DFT results

With HISS, we obtain for a molecule of O2 occupying an interstice of the amorphous InGaZnO4 network (at a site beside a void where it rests at charge 0 as a triplet O2 molecule, with O bonded to no metal, and O bonded to no metal, Fermi level at the conduction band minimum, against O2 gas) (remark: a learned potential made the glass; not checked against measurements, and a related check on crystals missed; without dispersion; one site in one model; includes a lasting rearrangement of the glass) a defect formation energy, q = 0 of 1.03 eV.
Calculations on H adatom on Mo(321) precovered with 10.8 F atoms per nm² (1.11 nm² cell) with r2SCAN+rVV10//rev-vdW-DF2 (remark: the same calculation in rev-vdW-DF2 missed its lab check on clean surfaces) yield a formation energy w.r.t. H2 gas of -0.35 eV and an adsorption energy difference from the bare surface (positive if weaker) of 0.55 eV.